Simulation summary

| formula | symmetry | method | ΔH_f [eV per atom] | expt. |
|---|---|---|---|---|
| cubic Li₂Te | Pn-3m | r2SCAN meta-GGA | -0.86 | Li2Te (Fm-3m): formation enthalpy = -355.64 kJ/mol (298.15 K) |
| B2O3 | R3 | r2SCAN meta-GGA | -2.50 | B2O3 (phase not stated): formation enthalpy = -303.64 kcal/mol (298 K, crystalline, not glass) |